Simulation summary

[HSE06 ΔSCF] SiO2 on (001) silicon (model 2), Si atom (bonded to 4 Si at 2.35 to 2.51 Å; 4.2 Å from the defect's centre; 6.7 Å into the Si from the interface) at interstitial H (charge -1; 9.1 Å into the Si from the interface) in a stack (remark: atoms' shifts narrowly missed their lab check; one small model of the interface; the frozen core made Si's shifts 12% too large in test molecules): Si 2p XPS chemical shift from the mean binding energy inside the defect-free silicon = -0.81 eV